Computed values

Task: estimate the PBEsol result for a Hf monomer on Ti(0001) (remark: the program warned about an electronic state).
Answer: distance to the nearest Ti atom (at its lowest site) 2.47 Å, height above the clean surface's outermost atom (at its lowest site) 1.92 Å and magnitude of its Hirshfeld spin moment (at its lowest site) 0.06 μB

Task: estimate the r²SCAN result for the B-F pair (interstitial B and F off-centre on a vacant Mo site) in Mo (Im-3m) (108-site supercell, 1.47 Å apart, sharing no host neighbours, B beside 5 Mo, F beside 5 Mo).
Answer: displacement of F off the lattice site 0.59 Å